Calculated properties

r2SCAN+SOC gives Al3Ta2Hf4C3 [C2/c, No. 15] a density of states within about 0.4 eV of the Fermi level of 0.310 states/eV per atom. MS0 predicts that the Ca_Ba defect in RuBa2LiO6 [Fm-3m, No. 225] (1 out of 8) has a density of states within about 0.4 eV of the Fermi level of 0.354 states/eV per atom, a spin polarisation near the Fermi level of 65.89 %, a net spin moment of the cell of 3.919 μB and a largest spin moment on one atom of 0.668 μB. DFT (LDA) gives CuSc4Te [P2_1/m, No. 11] a density of states within about 0.4 eV of the Fermi level of 1.194 states/eV per atom. DFT-r2SCAN predicts that ZnLaSi [F222, No. 22] has a density of states within about 0.4 eV of the Fermi level of 0.511 states/eV per atom, a shear modulus (Hill average) of 58.50 GPa, a Young's modulus (Hill average) of 140.7 GPa, an elastic constant C11 of 142.2 GPa, an elastic constant C12 of 48.38 GPa and an elastic constant C13 of 37.73 GPa. DFT-HSE06 predicts that Zr2La13Ca [Amm2, No. 38] (short dopant–dopant distance) has a density of states within about 0.4 eV of the Fermi level of 1.213 states/eV per atom. BEEF-vdW predicts that the V_O^{0} defect in Cu6YO8 [Fm-3m, No. 225] (simulation box of 60 atoms) has a density of states within about 0.4 eV of the Fermi level of 0.462 states/eV per atom. DFT-HSE06 gives the Mo_Sc defect (next to 3 Si and 3 Te) in Sc8Si3Te4Se [R-3m, No. 166] (1 out of 16) a density of states within about 0.4 eV of the Fermi level of 0.291 states/eV per atom. MVS gives the V_Mn^{0} defect in MnYC2 [P6_3/mmc, No. 194] (simulation box of 32 atoms) a density of states within about 0.4 eV of the Fermi level of 0.326 states/eV per atom, a spin polarisation near the Fermi level of -4.26 %, a net spin moment of the cell of 21.25 μB and a largest spin moment on one atom of 3.336 μB. DFT-r2SCAN predicts that a neutral Al vacancy (8-fold site) in Ti2CoCuAl4 [R-3m] (32-atom cell) has a density of states within about 0.4 eV of the Fermi level of 0.544 states/eV per atom, a spin polarisation near the Fermi level of 30.27 %, a net spin moment of the cell of 7.639 μB and a largest spin moment on one atom of 1.161 μB. DFT-HSE06 gives IrTa [Pmma, No. 51] a density of states within about 0.4 eV of the Fermi level of 0.616 states/eV per atom. HSEsol gives a neutral Mg vacancy in MgAu4CuAl2 [R-3m] (32-atom cell) a density of states within about 0.4 eV of the Fermi level of 0.242 states/eV per atom. DFT-r2SCAN gives the Bi_Ti defect in MoSi2-type PdTi2 (dopant: Bi, 5.56%) a density of states within about 0.4 eV of the Fermi level of 0.773 states/eV per atom. DFT (LDA) gives the Fe_Al defect (site 2 of 2) in Al4V8CN3 [P-3m1, No. 164] (dopant: Fe, 25%) a density of states within about 0.4 eV of the Fermi level of 0.717 states/eV per atom, a spin polarisation near the Fermi level of -1.51 %, a net spin moment of the cell of 0.900 μB and a largest spin moment on one atom of 1.325 μB. DFT-HSE06 gives PbMo3O8 [Immm, No. 71] a density of states within about 0.4 eV of the Fermi level of 0.118 states/eV per atom, a spin polarisation near the Fermi level of 97.37 % and a largest spin moment on one atom of 1.645 μB. DFT-HSE06 predicts that the Se_i^{0} defect in La3CaSe4 [Cmmm, No. 65] (simulation box of 32 atoms) has a density of states within about 0.4 eV of the Fermi level of 0.342 states/eV per atom. DFT-r2SCAN gives a neutral Ag-on-Cl antisite in Cs2AgPbCl6 [I4/m] (40-atom cell) a density of states within about 0.4 eV of the Fermi level of 0.152 states/eV per atom.